Simulation summary

According to HSE06 on a learned potential's paths, Ag migration by the vacancy mechanism in Ag2NiScF7 [Imm2] (charge: 1, path: the easiest) has an activation energy for migration of 0.16 eV. According to DFT-HSE06, Br<sub>i</sub> migration in zircon-type HfSiO<sub>4</sub> [I4<sub>1</sub>/amd] (-1 charge state) (remark: In r2SCAN a form with the displaced host atom further from the guest, or the host further rearranged, lies up to 1.1 eV below the lowest compact form) has a ΔE<sub>m</sub> ([0 0 1] direction) of 0.19 eV. At the DFT-HSE06 level, Zn<sub>i</sub> migration in ordered ferroelectric ZrHfO<sub>4</sub> [Pc] (neutral) shows a ΔE<sub>m</sub> ([1 0 0] direction) of 1.73 eV. According to HSE06 on a learned potential's paths, La migration by the vacancy mechanism in La2W3O12 [C2/c] (charge: 3, path: the easiest) has an activation energy for migration of 1.50 eV.